Computed values

(111) face of bare rhodium, ordered monolayer of the phosphonic acid C11H26NO3P (R-PO(OH)2 → RPO3H* + ½ H2, R = 11-aminoundecyl); rev-vdW-DF2 (remark: this kind of calculation missed its lab check); packing density with the lowest energy per molecule (out of 3.22, 4.02 and 4.6): 4.02 molecules/nm²
ZrO2(-111) (monoclinic, clean surface), ordered monolayer of the carboxylic acid C13H23F3O2 (R-COOH → RCOO* + H*, R = 12,12,12-trifluorododecyl, H* on a surface anion); rev-vdW-DF2 (remark: this kind of calculation missed its lab check); packing density with the lowest energy per molecule (out of 2.25 and 4.51): 2.25 molecules/nm²
clean (1-102) facet of α-phase Al2O3, ordered monolayer of the phosphonic acid C18H39O3P (R-PO(OH)2 → RPO3H* + H*, R = octadecyl, H* on a surface anion); rev-vdW-DF2 (remark: this kind of calculation missed its lab check; at one density or more, protons moved, so the layer isn't quite the equation's product); packing density with the lowest energy per molecule (out of 2.74 and 4.11): 4.11 molecules/nm²